LAK on r²SCAN geometries run on InGaZnO4 in the amorphous state, O atom (bonded to 1 Ga and 2 Zn; 3.24 Å from the defect) at an O vacancy (charge 0; the missing O was bonded to 2 In and 1 Zn; nearest metals Zn at 1.7 Å, In at 1.8 Å, In at 2.2 Å, Zn at 2.7 Å and Zn at 3.1 Å) (remark: such values missed their lab check; a learned potential made the glass) finished: ¹⁷O C_Q = 4.77 MHz